We ran r²SCAN+U on a (101) slab of BaCuFeO5Tm (space group #99) and found that its γ_surf is 1.08 J m-2.